DFT results

- Ti2VPt (Fm-3m): PBEsol lowest optical phonon at the zone centre (negative if imaginary) 194.5 cm⁻¹
- In5GaP3As3 (Cm): PET-MAD-S 1.6 (machine-learned potential) lowest optical phonon at the zone centre (negative if imaginary) 49.87 cm⁻¹
- ordered ZrSe0.25Te1.75 (P3m1): rVV10 lowest optical phonon at the zone centre (negative if imaginary) 10.13 cm⁻¹
- VTa (Cmmm): PBE lowest optical phonon at the zone centre (negative if imaginary) 123.7 cm⁻¹
- B6AlSb7 (Cm): PET-OMat-S (machine-learned potential) lowest optical phonon at the zone centre (negative if imaginary) 59.47 cm⁻¹
- CaCuCl4, ultrathin sheet: PBEsol lowest optical phonon at the zone centre (negative if imaginary) -154.9 cm⁻¹
- ReSSe, ultrathin sheet: MACE-MPA-0 (machine-learned potential) lowest optical phonon at the zone centre (negative if imaginary) 148.6 cm⁻¹
- CaSi (calcium monosilicide) (Cmcm), fixed SrSi cell: PET-OMat-S (machine-learned potential) lowest optical phonon at the zone centre (negative if imaginary) 108.5 cm⁻¹
- ordered Si0.625Ge0.375 (P-43m), at p = 2 GPa: r²SCAN lowest optical phonon at the zone centre (negative if imaginary) 105.3 cm⁻¹
- trigonal tellurium (P3121), (11-20) in-plane biaxial strain of -1.5%: PBE+D3(BJ) lowest optical phonon at the zone centre (negative if imaginary) 79.20 cm⁻¹
- Cd2AsCl (P3m1): PBE lowest optical phonon at the zone centre (negative if imaginary) 29.22 cm⁻¹
- Fe2Co2Pd (I4mm): MACE-MPA-0 (machine-learned potential) (remark: doubtful: it relaxed to a cell whose proportions differ from the given one's by over 8%) lowest optical phonon at the zone centre (negative if imaginary) 116.8 cm⁻¹
- ordered GaP0.75As0.25 (P-4m2), (001) in-plane biaxial strain of -0.8%: LDA lowest optical phonon at the zone centre (negative if imaginary) 71.80 cm⁻¹
- TiBiSc2O6 (R3): PET-OMat-S (machine-learned potential) lowest optical phonon at the zone centre (negative if imaginary) 80.90 cm⁻¹
- BaB6 (barium boride) (Pm-3m): AM05 lowest optical phonon at the zone centre (negative if imaginary) 182.4 cm⁻¹
- HfH2 (hafnium(II) hydride) (Fm-3m), fixed TiH2 cell: PBE lowest optical phonon at the zone centre (negative if imaginary) 1418 cm⁻¹
- TiTaC2 (P4/mmm), -1% uniaxial strain along [100]: r²SCAN lowest optical phonon at the zone centre (negative if imaginary) 239.2 cm⁻¹
- TiWC (P3m1): r²SCAN lowest optical phonon at the zone centre (negative if imaginary) 179.1 cm⁻¹
- Ni8Ge3Si5 (Cm): PET-OMat-S (machine-learned potential) lowest optical phonon at the zone centre (negative if imaginary) 95.48 cm⁻¹
- Li3NO4 (Pnma): MACE-MPA-0+D3(BJ) (machine-learned potential) lowest optical phonon at the zone centre (negative if imaginary) 93.50 cm⁻¹
- MoAg (Cmmm): PET-OMAD-S (machine-learned potential) lowest optical phonon at the zone centre (negative if imaginary) 58.10 cm⁻¹
- Fe2CoIn (P4/mmm): PBE lowest optical phonon at the zone centre (negative if imaginary) 81.96 cm⁻¹
- CaSrZrSnO6 (P4/mmm): rigid-ion Morse (force field) lowest optical phonon at the zone centre (negative if imaginary) -68.29 cm⁻¹
- HgPb2TeO6 (Fm-3m): MACE-MPA-0 (machine-learned potential) lowest optical phonon at the zone centre (negative if imaginary) -211.1 cm⁻¹